formula	space group	functional	magnetic moment [μB/atom]
YPd2In	Fm-3m	r2SCAN meta-GGA	0.00
GaCrO3	R-3	r2SCAN+U	0.00